Calculations on Ni2Rh [Cmcm] with r²SCAN yield a volume scaling exponent of the magnetic moment of 0.61 and a bulk modulus under hydrostatic loading of 227 GPa.
Calculations on CaPdGa2Si [Cmcm] with r²SCAN yield a plasma frequency ωp of 4.70 eV, a root mean square (RMS) electron velocity on the Fermi surface of 7.13 ×10⁵ m/s, a ρ·λ of 17.0 ×10⁻¹⁶ Ω m², a minimum plasma frequency of 4.52 eV, a largest principal plasma frequency of 4.89 eV and an electrical resistivity times electron mean free path (ρ·λ) for transport along the best axis of 16.1 ×10⁻¹⁶ Ω m².
With r²SCAN, we obtain for SrAuGa2Al [Imm2] a number of 5d electrons per gold atom in filled states of 9.6, an Au 5d-band center vs. EF (occupied states) of -5.37 eV, a number of 4s electrons per gallium atom in filled states of 1.2, a Ga 4s-band center vs. EF (occupied states) of -6.45 eV, a number of 4p electrons per gallium atom in filled states of 2.5 and a Ga 4p-band center vs. EF (occupied states) of -3.06 eV.
Calculations on Ag2OF2 [C2/m] with r²SCAN yield a K/μ of 6.30, a longitudinal sound velocity of 2.45 km s⁻¹, a shear-wave speed cs of 0.89 km s⁻¹, an average sound velocity of 1.01 km s⁻¹, a TD of 120 K and a κL,min of 0.38 W/mK.